First-principles data

Q: What does r2SCAN give for an extra He atom in amorphous WN (in one cell, at the highest saddle of the easiest endless path, with nearby atoms W 1.76, N 1.79, N 2.05 Å away) (remark: a learned potential made the glass)?
A: The Bader charge on He is -0.08 e, the approximate partial atomic volume of helium is 4.1 Å^3 and the greatest distance moved by a host atom (one of the nitrogen atoms) is 0.25 Å.

Task: estimate the r2SCAN result for interstitial He in Ta (P42/mnm) (another low site, He next to 4 Ta, 1.88 Å from the nearest ideal Ta site).
Answer: Bader charge on He -0.20 e and QTAIM atomic basin volume of He 4.0 Å^3

Task: estimate the r2SCAN result for He at an interstitial site (He_i) in CoSi (cobalt monosilicide) (P213, cubic) (most stable site, He next to 2 Co and 1 Si).
Answer: Bader charge on He -0.14 e and QTAIM atomic basin volume of He 3.3 Å^3